DFT results

GaN (space group P6_3mc) doped with 6.1×10²⁰ cm⁻³ of Sn replacing 1.39% of the N atoms, regularly spaced neutral dopants, constrained to the pristine r2SCAN cell, no SO coupling
functional: r2SCAN
remark: not checked against measurements
theoretical mean energy of the in-gap dopant band (majority spin, VBM = 0): 1.19 eV
theoretical lower edge of the majority-spin in-gap impurity band relative to the VBM: 1.10 eV
theoretical upper edge of the majority-spin impurity band in the gap, measured from the valence band maximum: 1.25 eV
occupancy of the majority-spin in-gap impurity band: 100 %
weight of the majority-spin in-gap impurity states on the Sn site: 33 %
percentage of the dopant-induced majority-spin band in the gap residing on the atoms next to tin: 22 %

C_B-doped cubic BN (F-43m) at 3.12% B-site occupancy (2.7×10^21 cm^-3), non-SOC calculation, ordered array of charge-neutral dopants, undoped r2SCAN cell parameters, dopant point group 3m
functional: HSE06 on r2SCAN geometries
remark: not checked against measurements; the valence band edge is ill-defined
theoretical mean energy of the in-gap dopant band (majority spin, VBM = 0): 3.55 eV
theoretical lower edge of the majority-spin in-gap impurity band relative to the VBM: 3.22 eV
theoretical upper edge of the majority-spin impurity band in the gap, measured from the valence band maximum: 3.67 eV
occupancy of the majority-spin in-gap impurity band: 100 %
weight of the majority-spin in-gap impurity states on the C site: 46 %
percentage of the dopant-induced majority-spin band in the gap residing on the atoms next to carbon: 32 %

ZnTe (F-43m) with Ga on 1.56% of the Zn sites (2.8×10²⁰ cm⁻³), periodic array of neutral dopants, at the undoped r2SCAN+rVV10 lattice, no spin-orbit coupling
functional: TASK on r2SCAN geometries
remark: not checked against measurements
theoretical mean energy of the in-gap dopant band (majority spin, VBM = 0): 1.81 eV
theoretical lower edge of the majority-spin in-gap impurity band relative to the VBM: 1.61 eV
theoretical upper edge of the majority-spin impurity band in the gap, measured from the valence band maximum: 1.86 eV
occupancy of the majority-spin in-gap impurity band: 100 %
weight of the majority-spin in-gap impurity states on the Ga site: 31 %
percentage of the dopant-induced majority-spin band in the gap residing on the atoms next to gallium: 51 %

Si3Ge (P-4m2) with Mn on 6.25% of the Ge sites (7.5×10²⁰ cm⁻³), ordered alloy, periodic array of neutral dopants, at the undoped r2SCAN lattice, no spin-orbit coupling
functional: LAK on r2SCAN geometries
remark: not checked against measurements; the valence band edge is ill-defined
theoretical mean energy of the in-gap dopant band (majority spin, VBM = 0): 0.54 eV
theoretical lower edge of the majority-spin in-gap impurity band relative to the VBM: 0.35 eV
theoretical upper edge of the majority-spin impurity band in the gap, measured from the valence band maximum: 0.81 eV
occupancy of the majority-spin in-gap impurity band: 0.0 %
weight of the majority-spin in-gap impurity states on the Mn site: 29 %
percentage of the dopant-induced majority-spin band in the gap residing on the atoms next to manganese: 26 %

R3m-structured InGaZnO$_{4}$ with 7.7×10²⁰ Pb atoms per cubic centimeter in place of 6.25% of its In atoms, Ga/Zn layer-ordered crystal, periodic neutral dopants, pristine r2SCAN cell, no SOC
functional: TASK on r2SCAN geometries
remark: not checked against measurements
theoretical mean energy of the in-gap dopant band (majority spin, VBM = 0): 1.54 eV
theoretical lower edge of the majority-spin in-gap impurity band relative to the VBM: 1.41 eV
theoretical upper edge of the majority-spin impurity band in the gap, measured from the valence band maximum: 1.56 eV
occupancy of the majority-spin in-gap impurity band: 100 %
weight of the majority-spin in-gap impurity states on the Pb site: 36 %
percentage of the dopant-induced majority-spin band in the gap residing on the atoms next to lead: 53 %

fluorine-doped 2H-MoSe$_{2}$ (P63/mmc) at a doping concentration of 2.0×10²¹ cm⁻³ (6.25% of Se sites), bulk van der Waals crystal, ordered neutral dopants, lattice fixed at undoped-host r2SCAN+rVV10 values, m (Cs) site, without spin-orbit coupling
functional: LAK on r2SCAN+rVV10 geometries
remark: not checked against measurements; another form is close in energy, and other methods may prefer it
theoretical mean energy of the in-gap dopant band (majority spin, VBM = 0): 0.17 eV
theoretical lower edge of the majority-spin in-gap impurity band relative to the VBM: 0.02 eV
theoretical upper edge of the majority-spin impurity band in the gap, measured from the valence band maximum: 0.37 eV
occupancy of the majority-spin in-gap impurity band: 100 %
weight of the majority-spin in-gap impurity states on the F site: 6 %
percentage of the dopant-induced majority-spin band in the gap residing on the atoms next to fluorine: 74 %

γ-InSe (R3m) with 2 at.% of the In sublattice occupied by Ge (3.4×10^20 cm^-3), bulk, neutral dopants in a periodic supercell, site with 3 Se and 1 In neighbors above the layer midplane (along z), pristine r2SCAN+rVV10 lattice constants, 3m site symmetry, SOC neglected
functional: TASK on r2SCAN+rVV10 geometries
remark: not checked against measurements; another form is close in energy, and other methods may prefer it
theoretical mean energy of the in-gap dopant band (majority spin, VBM = 0): 1.05 eV
theoretical lower edge of the majority-spin in-gap impurity band relative to the VBM: 0.94 eV
theoretical upper edge of the majority-spin impurity band in the gap, measured from the valence band maximum: 1.07 eV
occupancy of the majority-spin in-gap impurity band: 100 %
weight of the majority-spin in-gap impurity states on the Ge site: 23 %
percentage of the dopant-induced majority-spin band in the gap residing on the atoms next to germanium: 48 %

AlN (P63mc) with S on 6.25% of the N sites (3.0×10²¹ cm⁻³), periodic array of neutral dopants, at the undoped r2SCAN lattice, no spin-orbit coupling
functional: TASK on r2SCAN geometries
remark: not checked against measurements
theoretical mean energy of the in-gap dopant band (majority spin, VBM = 0): 3.58 eV
theoretical lower edge of the majority-spin in-gap impurity band relative to the VBM: 3.06 eV
theoretical upper edge of the majority-spin impurity band in the gap, measured from the valence band maximum: 3.84 eV
occupancy of the majority-spin in-gap impurity band: 100 %
weight of the majority-spin in-gap impurity states on the S site: 1 %
percentage of the dopant-induced majority-spin band in the gap residing on the atoms next to sulfur: 37 %

Cl-doped 2H-MoS$_{2}$ (P63/mmc) with 2.08% of S sites substituted (7.7×10²⁰ cm⁻³), bulk van der Waals crystal, ordered neutral dopants, lattice fixed at undoped-host r2SCAN+rVV10 values, m (Cs) site, without spin-orbit coupling
functional: LAK on r2SCAN+rVV10 geometries
remark: not checked against measurements; another form is close in energy, and other methods may prefer it
theoretical mean energy of the in-gap dopant band (majority spin, VBM = 0): 0.57 eV
theoretical lower edge of the majority-spin in-gap impurity band relative to the VBM: 0.46 eV
theoretical upper edge of the majority-spin impurity band in the gap, measured from the valence band maximum: 0.62 eV
occupancy of the majority-spin in-gap impurity band: 100 %
weight of the majority-spin in-gap impurity states on the Cl site: 9 %
percentage of the dopant-induced majority-spin band in the gap residing on the atoms next to chlorine: 63 %